Task: estimate the DFT (PBEsol) result for the neutral titanium vacancy (V_Ti) in Pt6TiMg [P4/mmm] (32-atom cell).
Answer: D(E) averaged from about 0.4 eV below to about 0.4 eV above EF 0.708 states/eV per atom

Q: What does DFT (PBEsol) give for the neutral copper vacancy (V_Cu) (site 4 of 4) in Cu5NiPt2 [Pmmm] (32-atom cell)?
A: The D(E) averaged from about 0.4 eV below to about 0.4 eV above EF is 0.957 states/eV per atom.

Q: What does r2SCAN+rVV10 give for substitutional gallium on the antimony site (Ga_Sb) (next to 3 Ni, 1 Rh and 6 Ti) in NiRhTi2Sb2 [R3m] (1 in 8)?
A: The D(E) averaged from about 0.4 eV below to about 0.4 eV above EF is 0.662 states/eV per atom.

Q: What does HSE06 hybrid DFT give for substitutional aluminum on the tin site (Al_Sn) in SnIrZr [P-62c] (1 in 12)?
A: The D(E) averaged from about 0.4 eV below to about 0.4 eV above EF is 0.254 states/eV per atom.

Q: What does vdW-DF2 give for Pd4Mo4V3Ti [I4mm]?
A: The D(E) averaged from about 0.4 eV below to about 0.4 eV above EF is 0.896 states/eV per atom.

Task: estimate the optB86b-vdW result for the neutral magnesium vacancy (V_Mg) in Rh3WMg2 [P4/mmm] (24-atom cell).
Answer: D(E) averaged from about 0.4 eV below to about 0.4 eV above EF 0.719 states/eV per atom

Task: estimate the rev-vdW-DF2 result for neutral interstitial palladium (Pd_i) in AuPdPt2Ba6 [R3] (30-atom cell).
Answer: D(E) averaged from about 0.4 eV below to about 0.4 eV above EF 0.544 states/eV per atom

Q: What does r2SCAN+D3(BJ) give for substitutional phosphorus on the tellurium site (P_Te) (4-fold site) in PdTe4 [Pmna] (1 in 32)?
A: The D(E) averaged from about 0.4 eV below to about 0.4 eV above EF is 0.477 states/eV per atom.

Task: estimate the HSE06 hybrid DFT result for substitutional fluorine on the nitrogen site (F_N) in rock-salt chromium nitride [Fm-3m] (1 in 16) (remark: not the ground state).
Answer: D(E) averaged from about 0.4 eV below to about 0.4 eV above EF 0.126 states/eV per atom, near-EF spin polarization 26.49 %, net μ_spin per cell 48.45 Bohr magnetons and maximum local spin moment 2.716 Bohr magnetons

Q: What does OFR2 give for substitutional gold on the silver site (Au_Ag) in InAg2Mg [Fm-3m] (1 in 16) (remark: doubtful)?
A: The D(E) averaged from about 0.4 eV below to about 0.4 eV above EF is 0.243 states/eV per atom.

Task: estimate the HSE06 hybrid DFT result for TaSi2 (tantalum disilicide) [P3112].
Answer: D(E) averaged from about 0.4 eV below to about 0.4 eV above EF 0.247 states/eV per atom

Q: What does r2SCAN meta-GGA give for GaCo3Ge2 [P6/mmm]?
A: The D(E) averaged from about 0.4 eV below to about 0.4 eV above EF is 0.623 states/eV per atom, the near-EF spin polarization is -53.48 % and the maximum local spin moment is 0.395 Bohr magnetons.